r2SCAN predicts that MgAu$_3$Ge in P$\bar{1}$, triclinic has a volume of 17.8 Å³ per atom.